Computed values

When rhombohedral InGa$_{2}$Ge$_{3}$ (R3m) is calculated with r²SCAN, the density is 5.70 g/cm³, the energy above competing phases is 34 meV/atom, the cohesive energy is 3.25 eV/atom and the states at Fermi level is 0.17 per eV per atom.